First-principles data

Calculations on BaNiIrSi2 in I-4m2 (on the lattice of BaPtIrSi2) with SCAN yield an average DOS within approximately ±0.2 eV of the Fermi level of 0.517 states/eV per atom.
Calculations on Fe3Co3Pd2 in P4mm (at 6 GPa) with r2SCAN yield an average DOS within approximately ±0.2 eV of the Fermi level of 0.449 states/eV per atom, a spin polarization near the Fermi level of -44.92 % and a max. atomic spin moment ms of 3.110 μ_B.
With PBEsol, we obtain for C15 HfW2 in Fd-3m, #227 an average DOS within approximately ±0.2 eV of the Fermi level of 0.443 states/eV per atom.
Calculations on Pd3InSn2 in P6/mmm, #191 with LDA yield an average DOS within approximately ±0.2 eV of the Fermi level of 0.287 states/eV per atom.
Calculations on Mn4NiC2As in P-6m2, #187 ((11-20) in-plane biaxial strain of -0.8%) with HSE06 yield an average DOS within approximately ±0.2 eV of the Fermi level of 0.324 states/eV per atom, a spin polarization near the Fermi level of -35.88 % and a max. atomic spin moment ms of 2.807 μ_B.
Calculations on CoAg2Cu2 in I4/mmm, #139 ((001) in-plane biaxial strain of +1%) with mTASK yield an average DOS within approximately ±0.2 eV of the Fermi level of 0.371 states/eV per atom, a spin polarization near the Fermi level of -34.24 % and a max. atomic spin moment ms of 2.010 μ_B.
With r2SCAN+D3(BJ), we obtain for MoSe2 in P21/m (remark: doubtful) an average DOS within approximately ±0.2 eV of the Fermi level of 0.164 states/eV per atom.
Calculations on InGaSb2 in P4/mmm, #123 (under uniaxial strain of +3% in the [110] direction) with LDA yield an average DOS within approximately ±0.2 eV of the Fermi level of 0.607 states/eV per atom and a mean magnitude of the group velocity on the Fermi surface of 8.396 10⁵ m/s.
With r2SCAN, we obtain for YB6 in Pm-3m (+1% biaxial strain in the (110) plane) an average DOS within approximately ±0.2 eV of the Fermi level of 0.119 states/eV per atom, a strain energy of 1.838 meV per atom and a direction-averaged in-plane stress σip (positive for tension) of 3.115 GPa.
With r2SCAN, we obtain for Ga2AlBP3Sb in P3m1 (+1.5% biaxial strain in the (0001) plane, other dimensions held) an average DOS within approximately ±0.2 eV of the Fermi level of 0.105 states/eV per atom, a strain energy of 4.705 meV per atom and a direction-averaged in-plane stress σip (positive for tension) of 2.566 GPa.
Calculations on Ca2Ir4ZnSi3 in P-4m2, #115 (lattice fixed to that of Ca2Ir4ZnGe3) with HSE06 yield an average DOS within approximately ±0.2 eV of the Fermi level of 0.262 states/eV per atom.
Calculations on palladium ditelluride in P-3m1, #164 (+3% biaxial strain in (10-10), no Poisson relaxation) with r2SCAN+SOC yield an average DOS within approximately ±0.2 eV of the Fermi level of 0.472 states/eV per atom, a mean magnitude of the group velocity on the Fermi surface of 5.445 10⁵ m/s, a strain energy of 13.73 meV per atom and a direction-averaged in-plane stress σip (positive for tension) of 2.685 GPa.